Calculated properties

With r2SCAN, we obtain for Ti4RuAu (P4/mmm) an energy of formation of -0.48 eV per atom. Calculations on SrCaZnS3 (Cmcm, orthorhombic) with PBEsol yield an energy of formation of -1.70 eV per atom. Calculations on AgCdSeF (P4/nmm) with optB88-vdW yield an energy of formation of -1.00 eV per atom. With MS-PBEl, we obtain for Rb4HfS4 (I-42m, tetragonal) (remark: doubtful: it includes the strain energy of another functional's geometry) an energy of formation of -1.37 eV per atom. With rev-vdW-DF2, we obtain for WV2S4Se2 (P-6m2) an energy of formation of -0.86 eV per atom. With r2SCAN+D4+SOC, we obtain for carbon bisulfide (Pnma, orthorhombic) (remark: doubtful: it includes the strain energy of another functional's geometry) an energy of formation of 0.21 eV per atom. Calculations on Sr4Mg4Ga3Sn (Pm, monoclinic) with LAK (remark: doubtful: it includes the strain energy of another functional's geometry) yield an energy of formation of -0.36 eV per atom. Calculations on Y2ScAlN4 (C2/m, monoclinic) with LDA yield an energy of formation of -1.92 eV per atom. Calculations on PbHgS2 (P3m1, trigonal) with SCAN yield an energy of formation of -0.36 eV per atom. Calculations on Y2Pt4In3 (P-3m1) with PBEsol (remark: doubtful: it relaxed to a cell whose proportions differ from the given one's by over 8%) yield an energy of formation of -0.78 eV per atom. With RPA@r2SCAN, we obtain for MoCu (R-3m, rhombohedral) an energy of formation of 0.36 eV per atom. Calculations on MgMo5Se8 (F-43m, cubic) with r2SCAN yield an energy of formation of -0.39 eV per atom. Calculations on CaMnCl5 (C2/c, monoclinic) with HSE06 (remark: doubtful: it includes the strain energy of another functional's geometry) yield an energy of formation of -1.70 eV per atom. Calculations on La2Y4Li5Ag (I4/mmm, tetragonal) with vdW-DF2 (remark: doubtful: it includes the strain energy of another functional's geometry) yield an energy of formation of 0.03 eV per atom. With r2SCAN, we obtain for CaSiH6 (R-3, rhombohedral) an energy of formation of -0.19 eV per atom. Calculations on SiP2O6F2 (P-3) with PBEsol+D3 (remark: doubtful: it includes the strain energy of another functional's geometry) yield an energy of formation of -2.48 eV per atom. With RPA@r2SCAN, we obtain for AlCo (Pnma, orthorhombic) (remark: doubtful: it includes the strain energy of another functional's geometry) an energy of formation of -0.27 eV per atom. In experiments on AlCo (Pm-3m), the formation enthalpy is -26 kcal/mol, or -0.564 eV/atom (298 K). With PBEsol, we obtain for FeGaAl (P42/mmc, tetragonal) (remark: not the ground state) an energy of formation of -0.26 eV per atom. Calculations on TaCr2C (Cmmm, orthorhombic) with PET-OMat-S (machine-learned potential) yield an energy of formation of -0.14 eV per atom. Calculations on In5GaP6 (P3m1) with rSCAN (remark: doubtful: it includes the strain energy of another functional's geometry) yield an energy of formation of -0.38 eV per atom. Calculations on W3Pt (Pm-3n, cubic) with RPA@PBEsol (remark: doubtful: it includes the strain energy of another functional's geometry) yield an energy of formation of 0.02 eV per atom. Calculations on O1-nickel(IV) oxide with LDA (remark: doubtful: it includes the strain energy of another functional's geometry) yield an energy of formation of -0.98 eV per atom. Calculations on InGaNAs (Pmm2, orthorhombic) with PBEsol yield an energy of formation of -0.01 eV per atom. With r2SCAN, we obtain for Mg2TaO3 (C2/m, monoclinic) an energy of formation of -2.23 eV per atom.